Relaxed structures from a DFT study of interstitial O at the Si core of the 90° Shockley partial in SiC (F-43m)

They can include metastable forms and reference structures, such as a clean host or a free molecule. Learned potentials proposed many of the starting structures, and made any amorphous part.

The defect in the dipole's cell (C288OSi288), relaxed in r2SCAN:
577
Lattice="15.0888 -15.1411 0.0158 16.9147 15.1411 -0.0209 0 0 12.3218" pbc="T T T"
C 12.054 -10.411 0.01
Si 13.837 -9.777 0.009
C 8.443 -7.875 0.017
C 13.825 -7.882 0.007
Si 15.611 -7.256 0.006
C 15.65 -5.365 0.007
C 20.927 -5.386 0.006
Si 22.698 -4.789 0.022
Si 6.592 -4.69 0.006
Si 12.1 -4.712 0.004
Si 17.438 -4.737 0.004
C 22.751 -2.902 0.023
C 27.833 -2.916 0.008
C 12.232 -2.821 0.015
C 17.549 -2.847 0.002
Si 2.815 -2.202 0.032
Si 14.061 -2.195 0.011
C 2.605 -0.311 0.031
C 14.321 -0.311 0.011
Si 0.801 0.322 0.003
Si 6.057 0.348 0.005
C 16.291 2.213 0
C 27.266 2.162 0.005
Si 18.089 2.844 -0.004
Si 29.041 2.833 -0.006
Si 12.835 2.902 0
C 18.157 4.734 0.001
C 23.55 4.687 0.029
C 12.87 4.767 0.006
Si 25.352 5.337 0.005
Si 14.631 5.378 0.003
Si 19.951 5.355 0.005
C 9.337 7.241 -0.002
C 14.63 7.255 0.006
C 19.962 7.253 0.002
Si 11.099 7.852 0.02
Si 16.392 7.886 0
Si 21.751 7.889 0.006
C 11.074 9.715 0.048
C 16.345 9.772 -0.002
C 21.719 9.791 -0.006
Si 12.817 10.356 0.006
Si 18.104 10.406 -0.003
C 17.985 12.295 -0.001
Si 14.455 12.909 -0.015
Si 10.934 0.505 0.136
Si 23.547 2.76 0.065
Si 24.519 -2.323 0.169
C 25.053 -0.498 0.605
Si 8.823 0.504 1.163
C 26.585 -0.491 1.316
C 9.406 -2.729 1.441
C 13.049 -12.933 1.546
Si 14.813 -12.295 1.55
C 14.738 -10.406 1.548
C 20.033 -10.376 1.529
Si 16.508 -9.775 1.547
C 11.131 -7.881 1.547
C 16.493 -7.888 1.545
C 21.775 -7.887 1.538
Si 12.932 -7.252 1.549
Si 18.264 -7.256 1.544
C 12.972 -5.351 1.55
C 18.296 -5.374 1.543
C 7.545 -5.291 1.544
Si 20.069 -4.757 1.545
Si 9.365 -4.654 1.506
Si 14.78 -4.73 1.548
C 20.155 -2.872 1.54
Si 16.712 -2.205 1.542
Si 11.348 -2.147 1.527
C 22.176 -0.382 1.49
C 16.953 -0.318 1.529
Si 18.774 0.311 1.5
Si 30.165 0.314 1.511
C 3.262 2.224 1.532
C 13.657 2.222 1.542
C 18.97 2.2 1.529
C 8.456 2.316 1.465
Si 20.801 2.806 1.534
Si 4.987 2.894 1.513
Si 10.206 2.947 1.525
Si 15.434 2.851 1.541
C 15.498 4.738 1.543
C 20.849 4.712 1.543
C 26.244 4.672 1.539
C 10.221 4.795 1.538
Si 6.698 5.396 1.507
Si 11.989 5.381 1.545
Si 17.276 5.369 1.541
C 17.286 7.26 1.541
C 22.665 7.257 1.549
Si 13.741 7.873 1.547
Si 19.066 7.892 1.54
C 13.702 9.749 1.549
C 19.029 9.788 1.536
Si 15.448 10.395 1.538
Si 20.81 10.432 1.536
C 15.348 12.281 1.528
Si 17.082 12.93 1.53
C 16.877 14.822 1.519
Si 11.131 -9.799 1.552
Si 23.544 -7.296 1.55
Si 7.543 -7.224 1.558
C 23.538 -5.448 1.559
Si 25.285 -4.838 1.625
C 3.81 -2.813 1.555
C 14.897 -2.838 1.553
Si 21.927 -2.273 1.554
Si 26.955 -2.328 1.555
Si 5.603 -2.143 1.565
C 5.337 -0.259 1.609
C 11.769 -0.296 1.591
Si 3.478 0.339 1.561
Si 13.515 0.331 1.56
Si 26.268 2.732 1.552
Si 22.655 5.333 1.567
C 11.984 7.243 1.557
C 25.256 -2.995 1.714
C 24.386 2.111 1.656
Si 23.922 0.234 1.869
C 9.1 -0.276 2.897
Si 8.603 -2.102 3.021
C 29.267 -0.334 3.009
Si 21.348 0.269 3.019
Si 27.395 0.268 2.963
Si 7.584 2.941 3.015
C 7.581 4.796 3.043
C 15.714 -12.927 3.088
Si 17.466 -12.29 3.092
C 12.05 -10.418 3.088
C 17.396 -10.406 3.086
Si 13.835 -9.782 3.087
Si 19.152 -9.768 3.08
C 8.441 -7.877 3.096
C 13.825 -7.887 3.086
C 19.133 -7.895 3.082
Si 15.611 -7.259 3.085
Si 20.896 -7.279 3.08
Si 10.236 -7.224 3.084
C 15.652 -5.369 3.084
C 20.904 -5.42 3.085
C 10.256 -5.296 3.072
Si 22.667 -4.847 3.092
Si 12.083 -4.701 3.087
Si 17.438 -4.739 3.083
Si 6.647 -4.634 3.094
C 22.675 -3.021 3.089
C 17.548 -2.851 3.08
C 27.833 -2.903 3.102
C 12.171 -2.803 3.096
C 6.639 -2.67 3.092
Si 2.854 -2.198 3.088
Si 14.037 -2.189 3.091
Si 19.335 -2.225 3.077
C 2.618 -0.308 3.086
C 14.312 -0.307 3.111
C 19.558 -0.336 3.057
Si 0.816 0.323 3.069
Si 10.874 0.349 3.092
Si 16.119 0.324 3.086
C 11.022 2.239 3.06
C 16.295 2.213 3.078
C 21.664 2.158 3.096
C 27.241 2.168 3.064
C 5.827 2.344 3.068
Si 18.095 2.842 3.073
Si 29.03 2.823 3.06
Si 12.796 2.856 3.076
C 12.848 4.736 3.084
C 18.162 4.736 3.078
C 23.547 4.686 3.129
Si 25.352 5.334 3.087
Si 9.342 5.397 3.074
Si 14.619 5.363 3.082
Si 19.958 5.36 3.082
C 14.625 7.245 3.085
C 9.335 7.25 3.082
C 19.974 7.266 3.08
Si 11.102 7.846 3.102
Si 16.39 7.883 3.081
Si 21.768 7.909 3.085
C 11.082 9.699 3.129
C 16.349 9.771 3.076
C 21.755 9.832 3.076
Si 12.816 10.358 3.094
Si 18.112 10.408 3.074
C 18.01 12.297 3.064
Si 14.445 12.918 3.055
Si 6.017 0.494 3.217
Si 23.535 2.761 3.185
Si 24.354 -2.348 3.266
C 23.846 -0.513 3.731
Si 8.112 0.506 4.261
C 22.309 -0.502 4.405
C 26.729 -0.378 4.547
C 13.034 -12.936 4.621
Si 14.806 -12.3 4.626
C 14.734 -10.41 4.628
C 20.031 -10.372 4.631
Si 11.15 -9.776 4.629
Si 16.505 -9.778 4.627
C 11.14 -7.868 4.623
C 16.49 -7.891 4.626
C 21.777 -7.885 4.621
Si 18.261 -7.26 4.623
Si 23.544 -7.286 4.637
Si 7.541 -7.226 4.638
Si 12.938 -7.247 4.624
C 12.977 -5.351 4.62
C 18.291 -5.38 4.624
C 23.54 -5.431 4.645
C 7.544 -5.295 4.636
Si 20.063 -4.77 4.623
Si 9.362 -4.656 4.626
Si 14.783 -4.73 4.623
C 20.141 -2.896 4.621
C 3.791 -2.831 4.624
C 14.904 -2.842 4.619
C 9.399 -2.729 4.629
Si 21.909 -2.33 4.612
Si 26.949 -2.271 4.631
Si 16.714 -2.205 4.618
Si 5.566 -2.145 4.631
C 16.956 -0.319 4.619
Si 3.414 0.331 4.647
Si 13.454 0.342 4.646
Si 18.755 0.315 4.602
Si 30.143 0.312 4.568
C 3.255 2.225 4.622
C 13.647 2.224 4.62
C 18.958 2.206 4.616
C 8.444 2.317 4.552
Si 15.432 2.848 4.617
Si 20.782 2.821 4.621
Si 26.338 2.811 4.637
Si 4.983 2.9 4.622
Si 10.2 2.902 4.599
C 15.496 4.736 4.621
C 20.842 4.722 4.627
C 26.279 4.717 4.622
C 10.216 4.767 4.609
Si 22.648 5.345 4.649
Si 6.7 5.394 4.594
Si 11.984 5.371 4.626
Si 17.276 5.365 4.619
C 11.982 7.236 4.638
C 17.285 7.256 4.62
C 22.662 7.263 4.631
Si 13.741 7.867 4.626
Si 19.064 7.887 4.62
C 13.704 9.741 4.626
C 19.025 9.781 4.614
Si 15.447 10.396 4.613
Si 20.804 10.423 4.614
C 15.347 12.286 4.597
Si 17.082 12.931 4.594
C 16.875 14.825 4.58
Si 25.294 -4.827 4.683
C 25.271 -2.975 4.739
Si 11.305 -2.149 4.651
C 5.161 -0.285 4.684
C 11.594 -0.266 4.691
C 24.558 2.145 4.741
Si 24.986 0.261 4.953
C 7.832 -0.278 5.987
Si 21.52 0.26 6.048
C 12.233 -2.82 6.146
Si 8.319 -2.123 6.119
C 19.644 -0.339 6.102
C 29.352 -0.337 6.124
Si 16.114 0.325 6.149
Si 27.561 0.266 6.081
C 21.696 2.159 6.137
Si 7.593 2.928 6.106
C 7.58 4.785 6.129
Si 9.344 5.386 6.148
Si 18.104 10.406 6.15
C 17.984 12.294 6.132
Si 14.455 12.909 6.14
C 15.704 -12.927 6.169
Si 17.456 -12.289 6.172
C 12.054 -10.411 6.17
C 17.394 -10.402 6.168
Si 13.837 -9.777 6.17
Si 19.149 -9.75 6.163
C 8.443 -7.875 6.178
C 13.825 -7.882 6.167
C 19.138 -7.876 6.164
Si 15.611 -7.256 6.166
Si 20.906 -7.26 6.162
Si 10.242 -7.234 6.165
C 15.65 -5.365 6.165
C 20.927 -5.386 6.167
C 10.274 -5.32 6.153
Si 22.698 -4.789 6.183
Si 6.591 -4.69 6.178
Si 12.1 -4.711 6.16
Si 17.438 -4.736 6.163
C 22.751 -2.902 6.185
C 27.833 -2.916 6.167
C 6.508 -2.801 6.189
C 17.549 -2.847 6.16
Si 2.814 -2.201 6.152
Si 14.063 -2.194 6.156
Si 19.345 -2.222 6.152
C 2.596 -0.312 6.188
C 14.321 -0.31 6.158
Si 0.797 0.321 6.162
Si 6.048 0.348 6.189
C 5.878 2.246 6.15
C 16.291 2.213 6.157
C 27.266 2.162 6.166
C 11.087 2.354 6.152
Si 18.089 2.844 6.154
Si 23.547 2.76 6.226
Si 29.041 2.833 6.154
Si 12.837 2.904 6.16
C 18.157 4.734 6.161
C 23.55 4.687 6.189
C 12.871 4.768 6.166
Si 25.352 5.337 6.166
Si 14.632 5.379 6.163
Si 19.951 5.355 6.165
C 9.337 7.24 6.157
C 14.63 7.255 6.166
C 19.962 7.253 6.164
Si 11.099 7.852 6.18
Si 16.392 7.886 6.16
Si 21.751 7.889 6.168
C 11.074 9.714 6.207
C 16.345 9.772 6.154
C 21.718 9.791 6.16
Si 12.817 10.356 6.165
Si 24.519 -2.323 6.33
Si 10.942 0.508 6.293
C 25.054 -0.498 6.766
Si 8.857 0.518 7.329
C 26.586 -0.491 7.476
C 9.502 -2.718 7.595
C 8.467 2.322 7.629
C 13.048 -12.933 7.707
Si 14.811 -12.295 7.71
C 14.737 -10.406 7.709
C 20.031 -10.376 7.692
Si 11.132 -9.799 7.712
Si 16.507 -9.774 7.708
C 11.132 -7.881 7.707
C 16.493 -7.887 7.706
C 21.775 -7.887 7.699
Si 12.933 -7.251 7.708
Si 18.264 -7.255 7.705
Si 23.543 -7.296 7.711
Si 7.546 -7.225 7.72
C 18.295 -5.372 7.704
C 23.538 -5.448 7.72
C 7.549 -5.285 7.714
C 12.974 -5.349 7.707
Si 20.069 -4.756 7.706
Si 14.781 -4.728 7.706
Si 9.383 -4.648 7.678
C 20.154 -2.871 7.701
C 3.706 -2.836 7.684
C 14.898 -2.834 7.706
Si 21.926 -2.273 7.715
Si 26.957 -2.328 7.715
Si 5.444 -2.181 7.685
Si 16.712 -2.204 7.699
Si 11.413 -2.138 7.668
C 22.175 -0.381 7.65
C 11.804 -0.281 7.742
C 16.953 -0.317 7.686
Si 3.464 0.335 7.724
Si 13.539 0.339 7.714
Si 18.774 0.311 7.658
Si 30.164 0.313 7.671
C 3.256 2.222 7.693
C 13.668 2.229 7.701
C 18.97 2.2 7.689
Si 26.269 2.732 7.713
Si 20.801 2.806 7.694
Si 4.983 2.892 7.681
Si 15.441 2.854 7.7
Si 10.218 2.957 7.687
C 15.5 4.739 7.703
C 20.849 4.71 7.704
C 26.244 4.672 7.7
C 10.224 4.802 7.699
Si 22.655 5.332 7.728
Si 6.697 5.396 7.669
Si 11.993 5.386 7.706
Si 17.276 5.366 7.701
C 11.985 7.246 7.717
C 17.28 7.255 7.701
C 22.664 7.257 7.712
Si 13.742 7.874 7.707
Si 19.056 7.882 7.701
C 13.701 9.75 7.708
C 19.008 9.774 7.695
Si 15.447 10.395 7.696
Si 20.778 10.414 7.689
C 15.348 12.28 7.682
Si 17.08 12.929 7.679
C 16.874 14.821 7.678
Si 25.286 -4.838 7.785
C 5.303 -0.283 7.771
C 24.386 2.111 7.817
C 25.257 -2.995 7.875
Si 23.921 0.234 8.03
C 9.242 -0.175 9.071
Si 27.396 0.268 9.124
C 15.71 -12.928 9.249
C 12.05 -10.418 9.249
C 17.395 -10.407 9.248
Si 13.835 -9.781 9.248
Si 19.151 -9.768 9.242
C 13.825 -7.885 9.247
C 19.132 -7.894 9.244
Si 15.611 -7.257 9.246
Si 20.895 -7.279 9.241
Si 10.241 -7.227 9.245
C 15.651 -5.366 9.245
C 20.903 -5.42 9.246
C 10.27 -5.297 9.232
Si 12.097 -4.698 9.248
Si 17.437 -4.737 9.244
C 17.545 -2.849 9.241
Si 19.333 -2.224 9.238
Si 8.954 -1.974 9.179
O 7.328 -1.871 9.241
C 2.604 -0.314 9.249
C 19.556 -0.335 9.218
C 29.269 -0.334 9.171
Si 0.808 0.321 9.232
Si 16.126 0.326 9.247
Si 21.347 0.27 9.18
C 16.299 2.213 9.239
C 27.241 2.167 9.225
C 5.826 2.328 9.225
C 11.059 2.279 9.224
Si 18.096 2.84 9.234
Si 29.03 2.822 9.221
Si 7.582 2.939 9.177
Si 12.82 2.878 9.239
C 18.159 4.732 9.239
C 7.58 4.796 9.203
C 12.859 4.75 9.245
Si 25.353 5.333 9.247
Si 9.342 5.399 9.235
Si 14.625 5.37 9.243
Si 19.953 5.352 9.243
C 14.624 7.248 9.246
C 9.335 7.252 9.243
C 19.96 7.251 9.241
Si 16.387 7.881 9.242
Si 21.748 7.889 9.246
C 16.34 9.767 9.237
C 21.707 9.799 9.237
Si 18.098 10.4 9.235
C 17.98 12.289 9.225
Si 14.449 12.918 9.216
Si 17.462 -12.292 9.252
C 8.444 -7.878 9.257
Si 22.668 -4.848 9.253
Si 6.588 -4.698 9.256
C 22.675 -3.021 9.25
C 27.836 -2.903 9.263
C 6.24 -2.821 9.262
C 12.203 -2.796 9.256
Si 2.806 -2.206 9.25
Si 14.055 -2.185 9.251
C 14.325 -0.302 9.273
Si 10.964 0.411 9.257
C 21.664 2.158 9.257
Si 23.535 2.761 9.346
C 23.548 4.686 9.29
Si 11.103 7.847 9.263
C 11.083 9.7 9.29
Si 12.817 10.359 9.255
Si 24.354 -2.348 9.427
Si 6.043 0.465 9.365
C 23.846 -0.513 9.892
Si 8.139 0.519 10.401
C 22.309 -0.502 10.566
C 26.729 -0.378 10.709
Si 30.143 0.311 10.732
C 8.455 2.328 10.711
C 16.875 14.824 10.746
C 13.034 -12.936 10.783
Si 14.805 -12.301 10.788
C 14.734 -10.41 10.789
C 20.031 -10.374 10.789
Si 11.15 -9.777 10.791
Si 16.505 -9.777 10.788
C 11.142 -7.869 10.785
C 16.49 -7.89 10.787
C 21.777 -7.885 10.782
Si 18.261 -7.26 10.784
Si 23.544 -7.286 10.799
Si 7.545 -7.227 10.798
Si 12.939 -7.246 10.786
C 18.29 -5.38 10.785
C 23.54 -5.431 10.806
C 7.549 -5.29 10.789
C 12.979 -5.349 10.784
Si 20.062 -4.77 10.784
Si 25.295 -4.827 10.845
Si 9.382 -4.651 10.777
Si 14.784 -4.728 10.786
C 3.688 -2.857 10.818
C 20.139 -2.895 10.782
C 14.904 -2.839 10.788
C 9.496 -2.72 10.794
Si 21.908 -2.329 10.772
Si 26.951 -2.271 10.793
Si 5.41 -2.188 10.836
Si 16.714 -2.204 10.784
Si 11.368 -2.143 10.831
C 5.161 -0.308 10.832
C 16.956 -0.318 10.784
Si 3.414 0.328 10.802
Si 13.474 0.347 10.815
Si 18.755 0.315 10.765
C 3.253 2.221 10.781
C 13.656 2.229 10.784
C 18.958 2.205 10.779
Si 15.438 2.85 10.78
Si 20.782 2.82 10.783
Si 26.338 2.811 10.798
Si 4.983 2.896 10.774
Si 10.208 2.912 10.76
C 15.497 4.736 10.783
C 20.842 4.721 10.788
C 26.28 4.716 10.783
C 10.22 4.775 10.771
Si 22.649 5.344 10.81
Si 6.699 5.394 10.754
Si 11.987 5.376 10.787
Si 17.275 5.363 10.781
C 11.983 7.239 10.8
C 17.279 7.25 10.781
C 22.661 7.263 10.79
Si 13.742 7.869 10.788
Si 19.054 7.877 10.782
C 13.704 9.742 10.789
C 19.004 9.766 10.777
Si 15.446 10.396 10.777
Si 20.772 10.404 10.783
C 15.347 12.285 10.765
Si 17.081 12.93 10.767
C 25.272 -2.975 10.9
C 11.633 -0.255 10.861
C 24.558 2.145 10.902
Si 24.986 0.261 11.114
C 7.837 -0.277 12.116
Si 8.322 -2.123 12.227
Si 21.52 0.26 12.21
Si 27.561 0.266 12.243
C 15.706 -12.927 12.331
Si 17.458 -12.29 12.331
C 17.395 -10.402 12.328
Si 19.15 -9.751 12.322
C 19.138 -7.876 12.324
Si 20.906 -7.26 12.323
Si 10.243 -7.234 12.326
C 10.275 -5.322 12.311
C 6.509 -2.8 12.305
Si 19.345 -2.222 12.315
C 19.645 -0.339 12.264
C 29.352 -0.337 12.288
Si 16.113 0.324 12.317
C 5.88 2.245 12.299
C 21.696 2.159 12.299
C 11.082 2.351 12.315
Si 7.595 2.929 12.26
C 7.58 4.786 12.289
Si 9.344 5.387 12.309
